Calculated properties

Q: What does r²SCAN give for monoclinic BeAl₄S₇ in C2/m, no. 12?
A: The calculated minimum vertical gap between the valence and conduction bands is 0.97 eV.